First-principles data

Calculations on BaMg (space group Pmma) with HSE06 hybrid DFT yield a compression modulus of 16 GPa.